TaNi₄ [I4/m] | HISS | calculated bandgap energy: 0.00 eV
ordered Hf₀.₅Ti₀.₅SiO₄ [C222] | r2SCAN+D3(BJ)-ATM | calculated bandgap energy: 2.82 eV
Sr₂TeBr₂ [C2/m] | LDA (VWN) | calculated bandgap energy: 2.69 eV
KYSe₂ [P3̄m1] | rev-vdW-DF2 | calculated bandgap energy: 1.91 eV
ordered HgBr₀.₂₅Cl₁.₂₅I₀.₅ [Fmm2] | evGW0@r2SCAN | calculated bandgap energy: 2.65 eV
SrMg₂P₂ [P3̄m1] | PBEsol | calculated bandgap energy: 1.32 eV
Pd₂CuSn₂ [C2/m] | PBEsol | calculated bandgap energy: 0.00 eV
1T-PtSe2 [P-3m1], +1% uniaxial strain along [11-20] | LDA (remark: doubtful: it relaxed to a cell whose proportions differ from the given one's by over 8%) | calculated bandgap energy: 0.00 eV [experimental value: PtSe2 (1T, P-3m1): band gap = 0.62 eV (film, bilayer, scanning tunneling spectroscopy)]
Tl₃H₂Br [Immm], pressure: 1.5 GPa | LDA | calculated bandgap energy: 0.00 eV
Rb₄HClBr₂ [P2/m], uniaxially strained by -1% along [001] | DD-r2SCANH | calculated bandgap energy: 6.46 eV
ordered Hf₀.₅Zr₁.₅SnN [P3m1] | r2SCAN | calculated bandgap energy: 0.00 eV
Sr2Bi2O7 [Imma], -2.4% uniaxial strain along [001], other dimensions held | r2SCAN | calculated bandgap energy: 0.87 eV